Computed values

Q: What does DFT-PBE give for the (101) surface of IrCoSi4 [P4/mmm] (9.6 Å film) (remark: doubtful: the cell's symmetry or starting geometry may have kept it from a lower structure)?
A: The work function Φ is 5.01 eV.